According to r²SCAN, MgCd2STe2 (Cm) has a formation energy per atom of -0.82 eV atom⁻¹.

According to MACE-MPA-0 (machine-learned potential), BaMgZn2 (Amm2, orthorhombic) has a minimum optical phonon frequency ω_min at the Γ point (imaginary modes negative) of 57.50 cm-1.